Simulation summary

We ran HSE06 fit to orders, Monte Carlo on SrV2O5 [C2/c] (transition: Néel) and found that its Néel temperature from HSE06 energy mapping is 34 K.